Calculated properties

O on B's site beside Cl on N's site in free-standing monolayer h-BN | HSE06 (remark: the same atoms are lower as another defect; such sites, shapes and spins missed their lab check) | Q$_B$(O) at q = -1: -0.96 e | shortest Cl–B interatomic distance at charge -1: 1.79 Å | Q$_B$(Cl) at q = -1: -0.74 e
Ge (Fd-3m) with Ga on 1.85% of the Ge sites (8.1×10²⁰ cm⁻³), periodic array of neutral dopants, at the undoped r2SCAN lattice, no spin-orbit coupling, conduction band edge taken at L | HSE06 on r2SCAN geometries (remark: this method missed its lab check; the band edge that is followed isn't the host's outermost in this method) | computed bandgap shift of the undoped host with the same number of holes and a uniform compensating background: -0.022 eV
second transition state in the aqueous oxidation of the Si-Si bond of SiH2(SiH3)-SiH3 (a cluster model of silicon) by HO2⁻, 3 further explicit waters, etchant at 1 mol/L, multistep oxidation; at this point: Si-O forms, Si-Si breaks and O-O breaks | B3LYP-D4/C-PCM | distance between the central Si and the leaving Si: 2.506 Å | imaginary-mode frequency ν$_i$ (magnitude): 404 1/cm | r(Si–O, forming): 2.617 Å | ∠(forming bond, bond to LG): 40 °
a-Al$_2$O$_3$ with chemisorbed Mo(NMe2)3 (OH: 7.2 nm⁻², bound through O, formed from Mo(NMe2)4 + O-H* with HNMe2 released), reaction Mo(NMe2)3* + H2 → MoH(NMe2)2* + HNMe2, 1.11 nm² surface unit cell | ωB97M-V//r2SCAN+rVV10 (remark: not checked against measurements; a structure isn't fully relaxed; one patch of a glass that a learned potential made; the precursor's own reaction is doubtful; the slab has a lower form) | energy of the separated products relative to the separated reactants: 0.89 eV
Si$_4$O$_5$N$_2$ (amorphous), one H2O molecule, most favorable site in one cell, center to nearest glass atom 2.82 Å before insertion, shortest contact after insertion 2.04 Å for H–O | r2SCAN+rVV10 (remark: not checked against measurements; a learned potential made the glass; for the intact gas, which may also react with the glass) | solution energy (relative to the free gas, negative if bound): -0.58 eV | ZPE correction to E$_{sol}$: 0.09 eV
4H-SiC with a nitrided SiO$_2$ dielectric on its polar faces, interstitial H (charge 0; spin moment 1 μB; 1.0 Å into the amorphous SiO2 from the interface at the C face (000-1) of 4H-SiC; nearest its centre are H at 0.0 Å, O at 1.0 Å and O at 1.7 Å) in a stack | PBEsol on HSE06 geometries (remark: atoms' shifts narrowly missed their lab check; one small model of the interface; the H stays a proton, with its electrons on the stack's own atoms) | defect-induced initial-state O 1s CLS of a single atom at 1.0 Å from the centre of the defect: -0.71 eV | defect-induced initial-state O 1s CLS of a single atom at 1.7 Å from the centre of the defect: 0.56 eV | defect-induced initial-state Si 2p CLS of a single atom at 2.3 Å from the centre of the defect: -0.51 eV | defect-induced initial-state Si 2p CLS of a single atom at 2.5 Å from the centre of the defect: 0.27 eV | defect-induced initial-state C 1s CLS of a single atom at 2.6 Å from the centre of the defect: -1.64 eV | defect-induced initial-state O 1s CLS of a single atom at 2.6 Å from the centre of the defect: 0.29 eV
single Sr atom on freestanding 1H-MoS$_2$ monolayer with one S vacancy in the top S layer, adsorbed state reached from the upper face, periodic substrate layer of 80 atoms | HSE06+rVV10 on r2SCAN+rVV10 geometries | absolute HOMO level on the vacuum scale, atom side: -5.12 eV | LUMO energy referenced to vacuum at the atom-bearing face: -3.68 eV
4H-carborundum, Rh incorporated on the Si sublattice, 4H, Si(h) site, q = +1 | PBEsol (remark: from a small supercell, whose images affect the defect strongly) | on-site force constant of Rh along the softest direction: 19.5 eV/Å² | on-site force constant of Rh along the intermediate principal axis: 19.5 eV/Å² | on-site IFC of Rh (stiffest axis): 19.6 eV/Å²
hydroxylated anatase TiO$_2$(001) surface with 4.7 terminal OH per square nanometre, etch step *Ti + *OH + HF(g) + H2O(g) → *Ti-F + H2O(g) + H2O(g) (HF turning OH into H2O, with H2O as the proton's relay), surface unit cell of 1.28 nm² | transition-state theory on r2SCAN+rVV10 (remark: not checked against measurements; the products lie above the transition state) | log10(k/s⁻¹) from the adsorbed state at 25 °C: 4.3 | log10(k/s⁻¹) from the adsorbed state at 250 °C: 7.7 | log10(k/s⁻¹) from the adsorbed state at 600 °C: 9.6
titanium(III) nitride (space group #225), free-standing 1.8 nm thick (110) film, 12 ML thick | r²SCAN (remark: magnetic here, unlike the bulk, perhaps spuriously) | relaxed d_1,2 (top layer = 1): 1.333 Å | relaxed d_2,3 (top layer = 1): 1.563 Å | relaxed d_3,4 (top layer = 1): 1.512 Å
moly disilicide (space group #139), Zn interstitial | r²SCAN | q$_{Bader}$(Zn): -1.28 e | μ(Zn): 0.0 Bohr magnetons | Ω$_{rel}$: 18.9 Å3 | shortest zinc-silicon distance: 2.15 Å | shortest zinc-molybdenum distance: 2.57 Å
SiH(NMe2)3 adsorbed on Si(100)-(2×1), with one OH and one H on each dimer, and every OH on the same side of the row, molecular adsorption, coverage 0.85 nm⁻² | HSE06-D3//r2SCAN+rVV10 (remark: not checked against measurements) | adsorbate binding energy E$_b$ (more negative = stronger binding): -0.84 eV